Compound; Symmetry; Theory; Net moment [μB per atom]
Lu2ZnS4; Pnma; r²SCAN; 0.0